Simulation summary

At the HISS level, Mn2Sn (space group I4/mmm) shows an electronic density of states near the Fermi level (within about 0.2 eV) of 0.515 states/eV per atom, a spin polarisation of the electronic states near the Fermi level of -52.85 % and a highest spin magnetic moment among all atomic sites of 4.263 Bohr magnetons. According to GGA-PBEsol, C15 Ni2Hf has an electronic density of states near the Fermi level (within about 0.2 eV) of 0.646 states/eV per atom and a Drude ħω_p (rms average over x, y and z) of 3.192 eV. According to r2SCAN+rVV10, NiZnTe (space group F-43m) has an electronic density of states near the Fermi level (within about 0.2 eV) of 0.258 states/eV per atom and a mean magnitude of the group velocity on the Fermi surface of 5.106 10⁵ m/s. According to r2SCAN-L, CuAuSn (space group F-43m) has an electronic density of states near the Fermi level (within about 0.2 eV) of 0.352 states/eV per atom and a mean magnitude of the group velocity on the Fermi surface of 11.73 10⁵ m/s.